Formula, Method, Remark, "Adatom binding energy at the foot of the step, relative to the free atom (negative if bound) [eV]"
isolated Bi adatom at the A-type step (square microfacet) of Au(111), r2SCAN+rVV10, this method missed its lab check on metal adatoms, -3.648